Compound; Symmetry; Method; Remark; Energy of mixing from LiBi and LiMg in the P4/mmm structure [meV/atom]
Li4Mg3Bi; Im-3m; PET-OMat-S (machine-learned potential); doubtful: the cell and its end members may not have kept one structure; -59.15
Li4MgBi3; I4/mmm; PET-OMat-S (machine-learned potential); doubtful: the cell and its end members may not have kept one structure; -50.41